Calculated properties

Formula; System; Theory; Remark; Ionization energy [eV]
ordered TiSSe0.5Te0.5; two-dimensional crystal, on the lattice of Zr2S2SeTe; r2SCAN; doubtful; 5.3
SnI2; sheet, on the lattice of PbI2; HSE06; -; 6.6
cobalt(II) chloride (CoCl2); two-dimensional crystal, +0.5% uniaxial strain in its plane, at right angles to a shortest lattice vector; r2SCAN; -; 7.0
GST124 (GeSb2Te4); two-dimensional crystal; SCAN; doubtful; 5.3
WSSe; two-dimensional crystal; PBE0@PBE; doubtful; 6.4
ordered Hf0.5Zr0.5S2; two-dimensional crystal, +2.4% uniaxial strain along a shortest lattice vector, other dimensions held; LDA; -; 6.5
SnMgO2; sheet; PBE; -; 5.0
Ba3SnO4; two-dimensional crystal, +2% uniaxial strain along a shortest lattice vector, other dimensions held; PW91; doubtful; 3.4
MoSSe; two-dimensional crystal, +2% biaxial strain in its plane; PBEsol; -; 5.7
arsenic (As); two-dimensional crystal; LDA; -; 3.8
Sn3S4Se2; two-dimensional crystal, +1.5% uniaxial strain in its plane, at right angles to a shortest lattice vector, other dimensions held; PBEsol; -; 6.2
SnSSe; two-dimensional crystal; PBE; doubtful; 6.2
TiSnS4; two-dimensional crystal, +1.5% uniaxial strain along a shortest lattice vector; PBEsol; -; 6.5
MoO3; sheet, +0.8% biaxial strain in its plane; PBE; -; 8.5
Ge2SSe; sheet, +2% uniaxial strain along a shortest lattice vector; LAK; doubtful; 4.4
antimony(III) telluride (Sb2Te3); two-dimensional crystal, +4% uniaxial strain in its plane, at right angles to a shortest lattice vector, other dimensions held; LDA; -; 5.0
indium(III) sulfide (In2S3); two-dimensional crystal, on the lattice of Sb2S3; PBEsol; -; 5.9
ordered InSe0.5S0.5; two-dimensional crystal, +1% uniaxial strain in its plane, at right angles to a shortest lattice vector; PBEsol+D3; -; 6.1
GeSb2S4; sheet; r2SCAN+rVV10; doubtful; 5.1
Al6Se5S; sheet, +0.5% biaxial strain in its plane; HSEsol; -; 6.5
gallium(II) telluride (GaTe); two-dimensional crystal; PBEsol; -; 5.0
ordered MoSe0.5Te1.5; two-dimensional crystal, -1% uniaxial strain along a shortest lattice vector; r2SCAN; doubtful; 5.3
ordered Cd0.5Zn0.5Br2; two-dimensional crystal; PBE+U; -; 7.0
Ge2PBr; two-dimensional crystal, -1.2% biaxial strain in its plane; LDA; -; 5.9
ZnGeSe2; two-dimensional crystal; LDA; doubtful; 6.2
ordered In0.5Ga0.5S; two-dimensional crystal; PBEsol; doubtful; 6.2
Li3ScGa2S6; sheet; r2SCAN+rVV10; -; 7.2
nickel(II) bromide (NiBr2); two-dimensional crystal; HSE06; -; 7.3
ordered Hf0.5Zr0.5SnSe4; two-dimensional crystal; WC; -; 6.0
ZrSn2S6; two-dimensional crystal, on the lattice of ZrSn2Se6; LDA; -; 6.9
Hf3S5Te; two-dimensional crystal, +3% biaxial strain in its plane; HSE06@PBE; -; 6.6
NiSnO2Cl2; two-dimensional crystal, +0.75% uniaxial strain along a shortest lattice vector; HSEsol; doubtful; 5.9